Computed values

compound; space group; method; formation energy per atom [eV/atom]; experiment
CuGaAl2Si2O10; Pca21, no. 29; r2SCAN; -2.53; -
BiIn2O2F5; Pnma; r2SCAN+rVV10; -2.39; -
YHf3Sb2; P4/nmm, no. 129; r2SCAN; -0.66; -
ScGa3O6; P21/m, no. 11; HSE06; -2.40; -
LiCaYMg3N4; P3m1, no. 156; r2SCAN+rVV10; -1.14; -
Ag2Hg4Ni3F30; P-1, no. 2; r2SCAN+rVV10; -1.45; -
Ta2VCo3; P63/mmc, no. 194; r2SCAN; -0.18; -
Ca3Ga2Sn3O12; I41/acd, no. 142; r2SCAN; -2.40; -
Sr3Au2; R-3; r2SCAN+rVV10; -0.66; -
sphalerite-type CdTe; -; HSE06; -0.59; formation enthalpy = -100 kJ/mol, or -0.518 eV/atom (zincblende)
Fe2TaGe; Fm-3m, no. 225; r2SCAN; -0.10; -
LaNi2Zn3; P6/mmm, no. 191; r2SCAN; -0.37; -